First-principles data

According to HSE, substitutional F on the O site adjacent to a vacancy on the O sublattice in cubic yttrium sesquioxide (charge 0, spin 1/2, about C1 symmetry, nucleus: Y with 4 O at 2.22 to 2.35 Å and 1 F at 2.58 Å, with the most spin) (remark: hardly checked against measurements for such a metal; the orbital term is left out, and may be large; the isotropic part lacks core polarization) has an isotropic ⁸⁹Y hyperfine coupling a of -38.8 MHz and an axial ⁸⁹Y hyperfine coupling b (A∥ = a + 2b) of -4.47 MHz.
At the harmonic transition-state theory on optB88-vdW//rev-vdW-DF2 level, the reaction Al(CH3)3* → Al(CH3)2* + CH3* on Al-terminated RuAl(100) precovered with 2.5 acac per nm² (1.61 nm² cell, acac: acetylacetonate) (remark: the same calculation in rev-vdW-DF2 missed its lab check on clean surfaces' barriers) shows a log10 of the backward rate constant in s⁻¹ (300 °C, per site at unit coverages) of 1.7.
According to RPBE//r2SCAN+rVV10, the reaction O-H* + O-SiH3* → (O)2SiH2* + H2 (later ligand exchange; following O-H* + SiH3(NiPr2) → O-SiH3* + HNiPr2; the grafted Si is bonded to one O of the surface) on Si(100)-2×1 surface with one OH and one H per dimer and all OH groups aligned on one side of the row (in-plane supercell area of 1.18 nm²) (remark: not checked against measurements; may be largely strain) has a reaction energy (to the separated products) of -0.55 eV, a reaction energy (to the adsorbed products, before desorption) of -0.51 eV and a desorption energy of the gaseous product of -0.04 eV.
At the LAK on r2SCAN geometries level, bromine-doped c-ZnS (F-43m) (Br on 6.25% of S sites, 1.6×10²¹ Br atoms per cm³) (periodically repeated neutral dopants, lattice constants fixed at the undoped r2SCAN values, no SOC) (remark: not checked against measurements) shows a number of free electrons per dopant of 1.
According to r2SCAN on r2SCAN+rVV10 geometries, a surface Ni atom (bonded to 4 Si, and to Zr of the adsorbate; level with the adsorbate-free surface's top heavy atom) beside intact adsorbed ZrCp(NMe2)3 on bare (010) surface of NiSi (space group Pnma, b < a and b < c) (at a coverage of 0.44/nm²) (remark: the thin slab distorts; the surface is metastable, as it has a lower form; partly dissociated, with a bond stretched by over 18%) has a Bader charge of Ni (ground state) of -0.60 e and a Bader charge of Ni (with the core hole, counting its charge) of -0.20 e.
At the PBE0-D3(BJ)/SMD//B3LYP-D4 level, the aqueous oxidation of the SiF-Si back bond at a corner site of an H-capped Si10 cluster modelling silicon (111), by HO<sub>2</sub>⁻ (3 additional explicit water molecules, 1 M etchant, stepwise oxidation) (remark: this method missed its lab check) shows a Gibbs energy barrier at 25 °C (largest rise from the reactants or any minimum reached first, even off the path) of 48.4 kJ/mol and a log10 of the Eyring rate per bond in s⁻¹ (25 °C, 1 mol/L of etchant) of 4.3.
At the r2SCAN+rVV10//rev-vdW-DF2 level, the H-transfer step from adsorbed CH<sub>2</sub>N(CH<sub>2</sub>)CH<sub>2</sub> to the Pt(111) surface, CH<sub>2</sub>N(CH<sub>2</sub>)CH<sub>2</sub>* → CH<sub>2</sub>N(CH)CH<sub>2</sub>* + H* (remark: not checked against measurements) shows a reaction energy (each species adsorbed separately) of 0.79 eV.
According to HSE06 on r2SCAN geometries, tantalum-doped c-SrTiO<sub>3</sub> (Pm-3m) (Ta on 6.25% of Ti sites, 1.0×10²¹ Ta atoms per cm³) (periodically repeated neutral dopants, lattice constants fixed at the undoped r2SCAN values, no SOC) (remark: this method missed its lab check; forms that distort the whole host were lower) has a computed change in the band gap on doping (between the host-like band edges) of 0.090 eV.